cubic intermetallic MnRh4Ga3 (Fd-3m, #227), double counting: fixed, kelvin: 600 by r2SCAN+DMFT at 600 K with a fixed double counting, paramagnetic => largest PM-state long-lived site magnetic moment along one axis calculated with DMFT 3.97 μ_B, maximum instantaneous local moment along a single axis (DMFT) 4.07 μ_B
tetragonal manganese molybdenum nitride (Mn3MoN4) (I-42m, #121), double counting: following, kelvin: 600 by r2SCAN+DMFT at 600 K, paramagnetic => largest PM-state long-lived site magnetic moment along one axis calculated with DMFT 4.45 μ_B